Computed values

DFT-LDA gives a neutral Sn antisite on the Ge site (site 4 of 5) in SnSi<sub>4</sub>Ge<sub>5</sub> (Cm, #8) (30-atom cell, from the pure elements) an E<sub>f</sub> of 0.34 eV.

GGA-PBE predicts that the (11-20) facet of GaAl<sub>2</sub>Sb<sub>3</sub> (P3m1, #156) (8.7 Å film) has a valence band maximum below the vacuum level of 4.58 eV.

DFT-LDA predicts that Ti (Im-3m) has a mean density of states in a window of roughly ±0.4 eV centred on E<sub>F</sub> of 2.282 states/eV per atom.

GGA-PBEsol gives Ba<sub>3</sub>ZrSn<sub>2</sub>O<sub>9</sub> (P-3m1, #164) (remark: doubtful) a m<sub>h</sub>* (harmonic average over directions) of 1.075 m0.

GGA-PBEsol gives the (001) facet of Fe<sub>3</sub>Co<sub>2</sub> (I4/mmm, #139) (7.0 Å film) a total magnetic moment per atom of 2.45 μ_B/atom.

GGA-PBE predicts that CsCl-type LaMg has a K<sub>0</sub> of 34 GPa.

SCAN gives the (100) facet of LiBiSeTe (Pmn2<sub>1</sub>, #31) (8.9 Å film) (remark: doubtful: it includes the strain energy of another functional's geometry) a surface formation energy of 0.27 J/m^2.

r²SCAN predicts that the (100) facet of MgZn<sub>4</sub>O<sub>5</sub> (C2/m, #12) (4.3 Å film) has a valence band maximum below the vacuum level of 5.08 eV.